Crystal & Space group & Theory & Binding energy of the first direct exciton [eV] & BSE refractive index at 589 nm \\
\hline
tetragonal CsRb2AsO4 & I-42m & HSE06+BSE & 1.004 & 1.734 \\